Simulation summary

| Crystal | Case | Theory | Remark | net GPC (W, 100 °C) [atoms/nm²] |
|---|---|---|---|---|
| thermal ALD of W on W(110) from W((CH3)3CN)2(N(CH3)2)2, then AlH3(N(CH3)3) | doses: 10 Pa for 2 s then 100 Pa for 10 s, with 5 s purges | a mean-field microkinetic model on r²SCAN+rVV10//rev-vdW-DF2 (worse than guessing on published processes) | this model missed its lab check; the model has no sink for the precursor's carbon, so any that stays limits growth; no growth of W, with solid AlN favoured; that may be false, as this functional puts deposition too far uphill | 0.00 |